First-principles data

We ran PBEsol on a (010) slab of VTaO4 (P21/c, #14) (film 7.0 angstroms in thickness) and found that its work function φ is 5.2 eV.
When Ta4SiSe8 (F-43m, #216) is calculated with PBEsol, the DOS near E_F (about ±0.4 eV) is 0.566 states/eV per atom.
We ran PET-OMat-S (machine-learned potential) on a neutral As vacancy (V(As)) in Ba2GaAsO (P-1, #2) (30 atoms per supercell, pure elements as reference) and found that its ΔE_f is 2.7 eV.
When NbPtCu4 (F-43m, #216) is calculated with HSE06 (remark: doubtful: the average over energy may be far from the value at the Fermi level itself, and can even change the other way), the DOS near E_F (about ±0.4 eV) is 0.361 states/eV per atom.
When NaFeSe2O8 (C2/m, #12) is calculated with PBEsol, the largest atomic spin magnetic moment is 3.878 μB.
We ran PBEsol on hcp yttrium and found that its DOS near E_F (about ±0.4 eV) is 1.666 states/eV per atom.
We ran HISS on a (100) slab of ZrIn2Al (I4/mmm, #139) (film 4.1 angstroms in thickness) and found that its work function φ is 4.0 eV.
When the (100) surface of BaSrRu2O6 (I-42m) (8.3 Å film) is calculated with r2SCAN, the DOS near E_F (about ±0.2 eV) is 0.254 states/eV per atom, the spin polarisation near the Fermi level is -39.54 % and the largest atomic spin magnetic moment is 1.251 μB.
We ran optPBE-vdW on a Mg atom occupying a Ni lattice site (Mg(Ni)) in Ni2In3 (P-3m1, #164) (1-in-12 replacement) and found that its DOS near E_F (about ±0.4 eV) is 0.358 states/eV per atom.
When an As atom occupying a S lattice site (As(S)) in Pt2SSeTe2 (P-3m1, #164) (1-in-6 replacement) is calculated with r2SCAN+D3(BJ), the DOS near E_F (about ±0.4 eV) is 0.333 states/eV per atom.
We ran HSE06 on a (100) slab of BaAuAl2Ge (I4mm, #107) (film 6.6 angstroms in thickness) and found that its work function φ is 3.5 eV.
We ran r2SCAN on MgPd4Zn3 (P4/mmm, #123) and found that its a is 4.118 Å and its unit-cell parameter c is 6.741 Å.